Relaxed structures from a DFT study of CHCCH adsorbed on Al/Ru-terminated RuAl(110)

They can include metastable forms and reference structures, such as a clean host or a free molecule. Learned potentials proposed many of the starting structures, and made any amorphous part.

A slab (Al32C3H2Ru32), relaxed in rev-vdW-DF2 with the first 32 atoms held:
69
Lattice="10.3674 0 0 -3.4558 9.7744 0 0 0 22.5" pbc="T T F"
Ru 0.864 1.222 6
Al 3.456 1.222 6
Ru 6.048 1.222 6
Al 8.639 1.222 6
Al 0 3.665 6
Ru 2.592 3.665 6
Al 5.184 3.665 6
Ru 7.776 3.665 6
Ru -0.864 6.109 6
Al 1.728 6.109 6
Ru 4.32 6.109 6
Al 6.912 6.109 6
Al -1.728 8.553 6
Ru 0.864 8.553 6
Al 3.456 8.553 6
Ru 6.048 8.553 6
Al 0 0 8.116
Ru 2.592 0 8.116
Al 5.184 0 8.116
Ru 7.776 0 8.116
Ru -0.864 2.444 8.116
Al 1.728 2.444 8.116
Ru 4.32 2.444 8.116
Al 6.912 2.444 8.116
Al -1.728 4.887 8.116
Ru 0.864 4.887 8.116
Al 3.456 4.887 8.116
Ru 6.048 4.887 8.116
Ru -2.592 7.331 8.116
Al 0 7.331 8.116
Ru 2.592 7.331 8.116
Al 5.184 7.331 8.116
Ru 0.845 1.228 10.218
Al 3.433 1.202 10.179
Ru 6.035 1.238 10.212
Al 8.637 1.181 10.218
Al 0.034 3.693 10.207
Ru 2.619 3.659 10.229
Al 5.198 3.674 10.237
Ru 7.809 3.678 10.174
Ru -0.869 6.119 10.204
Al 1.721 6.104 10.196
Ru 4.314 6.111 10.24
Al 6.895 6.096 10.19
Al -1.745 8.548 10.235
Ru 0.859 8.543 10.198
Ru 6.038 8.54 10.224
Al 3.462 8.574 10.251
Al 7.185 2.482 12.178
Ru 2.558 0.04 12.295
Ru -0.718 2.399 12.272
Al -1.653 4.836 12.331
Al 3.454 4.903 12.34
Ru 0.881 4.952 12.32
Ru 7.68 7.204 12.303
Ru 2.518 7.313 12.301
Al -0.098 7.379 12.346
Al 1.682 9.738 12.326
Ru 7.682 0.103 12.422
Ru 4.296 2.399 12.371
Al 1.773 2.511 12.369
Al 5.086 7.381 12.357
Al 6.885 9.679 12.362
Ru 6.082 4.805 12.461
C 5.803 2.987 13.632
C 6.062 1.546 13.697
C 4.793 3.915 13.89
H 5.862 1.072 14.668
H 4.327 4.171 14.846

A slab (Al32C3H2Ru32), relaxed in rev-vdW-DF2 with the first 32 atoms held:
69
Lattice="10.3674 0 0 -3.4558 9.7744 0 0 0 22.5" pbc="T T F"
Ru 0.864 1.222 6
Al 3.456 1.222 6
Ru 6.048 1.222 6
Al 8.639 1.222 6
Al 0 3.665 6
Ru 2.592 3.665 6
Al 5.184 3.665 6
Ru 7.776 3.665 6
Ru -0.864 6.109 6
Al 1.728 6.109 6
Ru 4.32 6.109 6
Al 6.912 6.109 6
Al -1.728 8.553 6
Ru 0.864 8.553 6
Al 3.456 8.553 6
Ru 6.048 8.553 6
Al 0 0 8.116
Ru 2.592 0 8.116
Al 5.184 0 8.116
Ru 7.776 0 8.116
Ru -0.864 2.444 8.116
Al 1.728 2.444 8.116
Ru 4.32 2.444 8.116
Al 6.912 2.444 8.116
Al -1.728 4.887 8.116
Ru 0.864 4.887 8.116
Al 3.456 4.887 8.116
Ru 6.048 4.887 8.116
Ru -2.592 7.331 8.116
Al 0 7.331 8.116
Ru 2.592 7.331 8.116
Al 5.184 7.331 8.116
Ru 0.863 1.219 10.222
Al 3.461 1.245 10.222
Ru 6.051 1.206 10.234
Al 5.145 3.649 10.228
Al -0.006 3.661 10.21
Ru 2.572 3.67 10.214
Ru 7.782 3.69 10.181
Ru -0.864 6.106 10.21
Al 1.72 6.112 10.22
Ru 4.32 6.098 10.195
Al 6.911 6.125 10.204
Al -1.72 8.544 10.215
Al 3.456 8.533 10.197
Ru 0.862 8.56 10.216
Ru 6.047 8.562 10.203
Al 8.65 1.233 10.26
Al 6.886 2.603 12.173
Al 1.709 2.436 12.333
Ru 0.826 4.851 12.311
Al 3.425 4.857 12.309
Ru 6.016 4.958 12.277
Ru -2.581 7.311 12.307
Ru 2.598 7.31 12.294
Al 5.18 7.341 12.315
Al -3.391 9.738 12.3
Ru -0.836 9.773 12.293
Ru 4.328 2.364 12.436
Al 8.63 4.875 12.351
Al 0.012 7.321 12.354
Al 1.78 9.738 12.397
Ru 4.376 9.765 12.395
Ru 9.459 2.405 12.485
C 6.979 1.209 13.783
C 5.728 1.837 13.873
C 8.376 1.337 13.952
H 5.497 2.375 14.812
H 8.937 1.083 14.862

A slab (Al32C3H2Ru32), relaxed in rev-vdW-DF2 with the first 32 atoms held:
69
Lattice="10.3674 0 0 -3.4558 9.7744 0 0 0 22.5" pbc="T T F"
Ru 0.864 1.222 6
Al 3.456 1.222 6
Ru 6.048 1.222 6
Al 8.639 1.222 6
Al 0 3.665 6
Ru 2.592 3.665 6
Al 5.184 3.665 6
Ru 7.776 3.665 6
Ru -0.864 6.109 6
Al 1.728 6.109 6
Ru 4.32 6.109 6
Al 6.912 6.109 6
Al -1.728 8.553 6
Ru 0.864 8.553 6
Al 3.456 8.553 6
Ru 6.048 8.553 6
Al 0 0 8.116
Ru 2.592 0 8.116
Al 5.184 0 8.116
Ru 7.776 0 8.116
Ru -0.864 2.444 8.116
Al 1.728 2.444 8.116
Ru 4.32 2.444 8.116
Al 6.912 2.444 8.116
Al -1.728 4.887 8.116
Ru 0.864 4.887 8.116
Al 3.456 4.887 8.116
Ru 6.048 4.887 8.116
Ru -2.592 7.331 8.116
Al 0 7.331 8.116
Ru 2.592 7.331 8.116
Al 5.184 7.331 8.116
Ru 0.87 1.218 10.206
Al 3.46 1.221 10.211
Ru 6.052 1.224 10.2
Al 8.649 1.224 10.211
Al 0.002 3.656 10.211
Ru 2.587 3.662 10.206
Al 5.199 3.676 10.222
Ru 7.786 3.658 10.206
Ru -0.865 6.104 10.2
Al 1.725 6.117 10.213
Al 6.907 6.091 10.223
Al -1.725 8.549 10.211
Ru 0.874 8.546 10.237
Al 3.447 8.553 10.213
Ru 6.05 8.559 10.206
Ru 4.309 6.117 10.252
Al 0.008 0.004 12.345
Ru 2.585 0.005 12.303
Ru 7.791 0.025 12.273
Al 5.181 0.051 12.326
Ru -0.864 2.445 12.313
Al 1.728 2.435 12.346
Ru 4.309 2.447 12.291
Al 6.904 2.463 12.309
Ru 0.845 4.864 12.273
Al 3.423 4.868 12.331
Al 8.618 4.889 12.309
Al -0.047 7.316 12.326
Ru 7.77 7.341 12.291
Al 5.193 7.368 12.33
Ru 6.011 4.913 12.403
Ru 2.521 7.383 12.546
C 4.899 5.699 13.945
C 3.763 6.506 13.974
C 2.738 7.235 14.467
H 5.323 5.397 14.92
H 2.333 7.528 15.435
